{"formula": "rutile (titanium dioxide)", "case": "fluorine-on-oxygen substitution (FO), charge 0, spin 1/2, about Cs symmetry, nucleus: Ti with 6 O at 1.88 to 2.01 Å, 2.84 Å from the atom with the most spin", "xc": "HSE06", "remark": "hardly checked against measurements for such a metal; the orbital term is left out, and may be large", "titanium-47 axial hyperfine parameter b, defined by A∥ = a + 2b [MHz]": -1.32}